Calculated properties

With optB88-vdW//rev-vdW-DF2, we obtain for the reaction Ru(C2H5)Cp(CO)2* → RuCp(CO)2* + C2H5* on Ru(0001) precovered with 10.1 H per nm² (simulation cell of 1.59 nm² in the surface plane) (remark: the same calculation in rev-vdW-DF2 missed its lab check on clean surfaces' barriers; the search may have missed a lower arrangement of the layer) an intrinsic activation energy of the surface step, from the adsorbed reactant of 0.59 eV, a transition-state energy relative to the gas-phase reactant of -1.79 eV and a change in transition-state energy from the clean surface, with both energies relative to the gas of 0.36 eV.